First-principles data

α-BeCl2 [Ibam], neutral Be vacancy, 30-atom cell, Be-rich by PBEsol+D3(BJ) (remark: doubtful: it includes the strain energy of another functional's geometry) => ΔE_f 6.21 eV
NbSeTe [#186], isolated sheet, 2-layer by rev-vdW-DF2 (remark: doubtful) => vacuum work function 5.42 eV
Co₂HfSi₂ (cobalt hafnium silicide) [#139], (100) facet, t_film = 3.7 Å by PBE (remark: doubtful: it includes the strain energy of another functional's geometry) => surface energy per unit area 2.35 J/m2
rock-salt RbBr [Fm-3m], neutral Br vacancy, 32-atom cell, Br-rich by optB88-vdW (remark: doubtful: it includes the strain energy of another functional's geometry) => ΔE_f 5.43 eV
SnTi2O6 [C2], neutral Li interstitial, 36-atom cell, from the pure elements by PBEsol => ΔE_f -1.47 eV
Ca₆Cu₃Al₂₀Sn intermetallic [#35] by RPBE => electronic DOS in a window of about ±0.4 eV centered on the Fermi energy 0.273 states/eV per atom
CuAu-ordered InGaSb₂, Cd substitutional on Ga (Cd_Ga), 1 of 8 replaced by PBE => substitution energy E_sub 0.34 eV
PtNiGeSi [P4mm], (110) surface, 9.5 Å film by PBEsol => surface energy per unit area 0.78 J/m2